| crystal | space group | functional | remark | enthalpy of mixing ΔH_mix from the R-3m end members Te2As2S and Te2P2S [meV per atom] |
|---|---|---|---|---|
| Te2AsPS | No. 12 | PET-OMAD-S+D3(BJ) (machine-learned potential) | doubtful: the cell and its end members may not have kept one structure | 14.10 |
| Te4As3PS2 | No. 8 | DFT (LDA) | - | 5.069 |